Computed values

Q: What does r2SCAN meta-GGA give for the (21-31) twin boundary in hcp Ru with Ni solute (substituting for Ru 3.5 Å from the boundary plane, one solute atom per 0.93 nm²) (remark: this method missed its lab check)?
A: The segregation energy relative to a substitutional site in bulk Ru (negative = favorable segregation) is -0.28 eV.

Q: What does r2SCAN meta-GGA give for tin at the coincidence-lattice interface of ruthenium (0001) with the titanium-terminated (111) face of TiN (substituting on the most compressed Ru site, one solute atom per 1.01 nm², matched at 16:13 surface cells, rotated by 13.9°, TiN strained by 0.3% and 0.3%) (remark: not checked against measurements; an idealized interface, with no sites tried inside the TiN)?
A: The segregation energy relative to a substitutional site in bulk Ru (negative = favorable segregation) is -0.06 eV.